Calculated properties

HfSe2/MoSeTe bilayer by HSE06 with r2SCAN's spin-orbit shift (remark: unreliable, as it has next to no gap) => calculated energy gap of MoSeTe 1.59 eV, calculated energy gap of HfSe2 1.13 eV
SiH/Sb2Te3 bilayer by HSE06 with r2SCAN's spin-orbit shift => calculated energy gap of Sb2Te3 0.718 eV, calculated energy gap of SiH 2.91 eV